Crystal, Symmetry, System, Theory, Remark, Isotropic ⁶⁹Ga hyperfine coupling a [MHz], Axial ⁶⁹Ga hyperfine coupling b (A∥ = a + 2b) [MHz]
β-Ga2O3, -, "molybdenum-for-gallium substitution, charge +1, spin 1, on the Ga site with 6 O at a mean 2.00 Å, about C1 symmetry, nucleus: Ga with 4 O at 1.83 to 1.85 Å, 3.38 Å from the atom with the most spin", r²SCAN on HSE06 geometries, the isotropic part lacks core polarization; in a test radical the isotropic part was over 25% off the all-electron value, 36.8, 1.55
wurtzite GaN, "P63mc, no. 186", "iron-beryllium pair (Fe_Ga–Be_i), charge +1, spin 2, about Cs symmetry, nucleus: Ga with 4 N at 1.92 to 1.96 Å, 2.98 Å from the atom with the most spin, mean of 2 alike", r²SCAN on HSE06 geometries, the isotropic part lacks core polarization; in a test radical the isotropic part was over 25% off the all-electron value, 9.47, 0.91
ZB GaAs, -, "oxygen-tellurium pair (O_As–Te_As), charge +1, spin 1/2, about C1 symmetry, nucleus: Ga with 4 As at 2.45 Å, 4.05 Å from the atom with the most spin, the higher in isotropic coupling's size of 2 such", r²SCAN on HSE06 geometries, this charge is never the stable one; the isotropic part lacks core polarization; in a test radical the isotropic part was over 25% off the all-electron value, 122, 5.94